DFT results

We ran r²SCAN on V₄Mo₃Cr (P4/mmm) and found that its average imaginary part of the interband relative permittivity (800–2500 nm) is 41.